Calculated properties

- GeSi4 (I41/amd): DFT (LDA) elastic stiffness c33 157.7 GPa, elastic stiffness c44 77.36 GPa, Poisson's ratio (Hill) 0.217, estimated Vickers hardness (empirical correlation) 9.760 GPa, polycrystalline P-wave velocity 7.621 km/s, S-wave velocity of the polycrystalline material 4.583 km/s; vs experiment: Si0.8Ge0.2 (alloy, Fd-3m): Poisson's ratio 0.235 (polycrystal, n-type, ball milled and hot pressed), nanoindentation hardness 13.7 GPa (polycrystal, n-type, spark plasma sintered)